Calculated properties

formula & symmetry & theory & remark & mh* (harmonic average over directions) [m_e] \\
\hline
MgPb3Sn2Se6 & P3m1, no. 156 & DFT-r2SCAN & doubtful: the gap is so narrow that the bands may be inverted & 0.131 \\
Ba2CdSb2 & Cmc2_1, no. 36 & DFT-r2SCAN & - & 0.278 \\